DFT results

| Formula | Symmetry | System | Method | Remark | Result |
|---|---|---|---|---|---|
| Ba1 Mg2 Pt1 | No. 63 | - | r²SCAN+rVV10 | - | K0 39 GPa |
| Li9Nb14S28 | P-1 | - | r2SCAN | - | D_calc 4.23 g/cc; E_compound − E_competing phases 2 meV atom⁻¹; cohesive energy (E_coh) 5.12 eV per atom; DOS at EF 0.31 per eV per atom |
| Cd1 Cu2 Ge1 S1 Te3 (1 0 -1) surface | No. 8 | - | r2SCAN | may be polar | surface energy γ 0.41 J/m2 |
| Fe3Co4Ga | Im-3m | - | r2SCAN | - | K0 204 GPa |
| Ag1 O6 Te1 V1 | No. 163 | - | HSE06 | - | theoretical direct band gap 1.36 eV; theoretical SOC-corrected band gap 1.08 eV |
| TiTa2Se4 | C2/m | - | r2SCAN | - | Wulff shape elongation 1.02; particle flatness (Wulff model) 2.13; Wulff area ratio A_{hkl}/A_total for the dominant form 52.8 %; mean specific surface energy of the Wulff polyhedron 0.55 J/m2; formation energy of a 5 nm nanoparticle -0.922 eV per atom; Wadell sphericity of the Wulff polyhedron 0.78 |
| Ag7 Cr8 Cu1 S32 Zr8 | No. 42 | - | r2SCAN | - | E_form -1.19 eV per atom |
| ZnGa2GeAs4 | I-42m | - | r²SCAN+rVV10 | - | K0 74 GPa |
| Hg3CdTe4 | I-42m | (001) surface | r²SCAN+rVV10 | - | ionization potential 5.36 eV |
| Pt12 Si7 Tb2 | No. 147 | interstitial carbon atom (C(i)) | r2SCAN | 4f moments left out | binding energy of a single interstitial C atom -2.76 eV; relaxation volume of one C interstitial 7.2 Å³; total magnetic moment of the cell with one extra C atom relative to the pristine cell 0.00 μB |
| PbS | Cmcm | interstitial Cl | the study of a defect (r²SCAN+rVV10, against HSE06's band edges) | - | mid-gap defect formation energy in the most favourable chemical-potential limit 1.50 eV; interstitial formation energy at mid-gap (elemental reference) -0.04 eV |
| G-phase Hf6Co16Ge7 | - | - | r²SCAN+rVV10 | - | maximum magnetic moment on an individual atom 1.24 μB; magnetisation μ0M 0.00 T; Fermi-level spin polarization magnitude 0.00 %; energetic preference for ferromagnetism over the lowest-lying alternative ordering -35 meV per magnetic atom |